When monoclinic Cd$_3$SSe$_2$ (space group Cc, monoclinic) is calculated with HSE06 hybrid DFT, the ΔH$_f$ is -0.77 eV/atom.

When cubic Li$_2$MgIn (space group Fm$\bar{3}$m, cubic) is calculated with GGA-PBEsol, the ΔH$_f$ is -0.25 eV/atom.

We ran GGA-PBEsol on orthorhombic W$_2$ReMoSn$_2$ (space group Cmcm, orthorhombic) and found that its ΔH$_f$ is 0.04 eV/atom.

We ran vdW-DF-C09 on orthorhombic Ni$_6$TiSi$_2$Ge$_2$ (space group Amm2, orthorhombic) (remark: doubtful: it includes the strain energy of another functional's geometry) and found that its ΔH$_f$ is -0.49 eV/atom.

We ran SevenNet-0 (machine-learned potential) on MgLa2Y (space group P4mm) and found that its ΔH$_f$ is -0.03 eV/atom.

We ran DFT-LDA on triclinic BiTaO$_4$ (space group P$\bar{1}$, triclinic) (remark: doubtful: it includes the strain energy of another functional's geometry) and found that its ΔH$_f$ is -2.59 eV/atom.

When trigonal IrCo$_4$Pt (space group P$\bar{3}$m1, trigonal) is calculated with GGA-PBEsol, the ΔH$_f$ is 0.05 eV/atom.

When hexagonal Mg$_3$Ni$_2$PdGa$_3$ (space group P$\bar{6}$, hexagonal) is calculated with GGA-PBEsol, the ΔH$_f$ is -0.40 eV/atom.

We ran r2SCAN+SOC on Ba3Os2RuRh3P6 (space group F222) and found that its ΔH$_f$ is -1.04 eV/atom.

When Pt4AgCu5 (space group P4/mmm) is calculated with r2SCAN meta-GGA, the ΔH$_f$ is -0.12 eV/atom.

When rhombohedral LuMoN$_3$ (space group R3c, rhombohedral) is calculated with vdW-DF-cx (remark: doubtful: it includes the strain energy of another functional's geometry), the ΔH$_f$ is -1.26 eV/atom.

We ran r2SCAN meta-GGA on MnPt5 (space group C2/m) (remark: not the ground state) and found that its ΔH$_f$ is -0.31 eV/atom.

When triclinic Bi$_3$SbP$_4$S$_4$ (space group P1, triclinic) is calculated with rVV10, the ΔH$_f$ is -0.12 eV/atom.

When tetragonal ordered CaCd$_{0.75}$Hg$_{0.25}$Ge (space group I$\bar{4}$2m, tetragonal) is calculated with SG4, the ΔH$_f$ is -0.47 eV/atom.

When orthorhombic ordered ZnS$_{0.2}$Te$_{0.8}$ (space group Imm2, orthorhombic) is calculated with DFT-LDA (remark: doubtful: it includes the strain energy of another functional's geometry), the ΔH$_f$ is -0.48 eV/atom.

When ScAlInTe4 (space group Imma) is calculated with BLYP (remark: doubtful: it includes the strain energy of another functional's geometry), the ΔH$_f$ is -0.67 eV/atom.

We ran SevenNet-l3i5 (machine-learned potential) on orthorhombic InCu$_3$O$_2$ (space group Cmce, orthorhombic) and found that its ΔH$_f$ is -0.47 eV/atom.

When Sr2Ca (space group I4/mmm) is calculated with AM05 (remark: doubtful: it includes the strain energy of another functional's geometry), the ΔH$_f$ is 0.06 eV/atom.

We ran HSE06 hybrid DFT on orthorhombic CuNiAl$_3$ (space group Cmcm, orthorhombic) and found that its ΔH$_f$ is -0.31 eV/atom.

We ran GGA-PBEsol on monoclinic La$_6$PSb$_5$ (space group C2/m, monoclinic) and found that its ΔH$_f$ is -1.29 eV/atom.

We ran r2SCAN meta-GGA on hexagonal Ba$_3$Mg$_3$CuAu$_2$ (space group P$\bar{6}$2m, hexagonal) and found that its ΔH$_f$ is -0.38 eV/atom.

We ran BEEF-vdW on cubic CaPtSi (space group P2$_1$3, cubic) and found that its ΔH$_f$ is -0.92 eV/atom.

We ran DFT-LDA on monoclinic Al$_2$Ga$_3$N$_3$As$_2$ (space group C2, monoclinic) (remark: doubtful: it includes the strain energy of another functional's geometry) and found that its ΔH$_f$ is -0.60 eV/atom.

We ran r2SCAN+rVV10 on rhombohedral Ba$_4$Au$_3$ (space group R$\bar{3}$m, rhombohedral) and found that its ΔH$_f$ is -0.65 eV/atom.

When rhombohedral Ru$_6$Pt (space group R$\bar{3}$m, rhombohedral) is calculated with HSE06 hybrid DFT (remark: doubtful: it includes the strain energy of another functional's geometry), the ΔH$_f$ is 0.12 eV/atom.

We ran HSE06 hybrid DFT on Zn2CdHgTeSe3 (space group Cm) and found that its ΔH$_f$ is -0.63 eV/atom.

When triclinic ordered Hf$_{0.5}$Zr$_{0.5}$MoO$_5$ (space group P$\bar{1}$, triclinic) is calculated with r2SCAN meta-GGA, the ΔH$_f$ is -2.72 eV/atom.

We ran BEEF-vdW on Cr3W3B8 (space group P-1) (remark: doubtful: it includes the strain energy of another functional's geometry) and found that its ΔH$_f$ is -0.35 eV/atom.

We ran GGA-PBEsol on pyrite LiO$_2$ and found that its ΔH$_f$ is -0.88 eV/atom.

We ran OFR2 on tetragonal Ge$_3$Si$_2$C (space group I$\bar{4}$m2, tetragonal) (remark: doubtful: it includes the strain energy of another functional's geometry) and found that its ΔH$_f$ is 0.35 eV/atom.

When monoclinic CuBS$_2$ (space group P2$_1$, monoclinic) is calculated with PET-OMat-S (machine-learned potential), the ΔH$_f$ is -0.29 eV/atom.

When orthorhombic SrRu$_2$Ge$_2$ (space group Fddd, orthorhombic) is calculated with HSE06 hybrid DFT (remark: doubtful: it includes the strain energy of another functional's geometry), the ΔH$_f$ is -0.60 eV/atom.